Calculated properties

Within DFT (r2SCAN), Ge-doped AlAs (F-43m, 6.8×10²⁰ cm⁻³, 3.12% of As sites substituted) (regularly spaced neutral dopants, constrained to the pristine r2SCAN cell, no SO coupling) (remark: the same calculation in HSE06 missed its lab check; the mass is rough, as the band is strongly mixed) is found to have a hole conductivity effective mass of 0.550 m0 and an unscreened plasma energy ħω_p of 1.31 eV.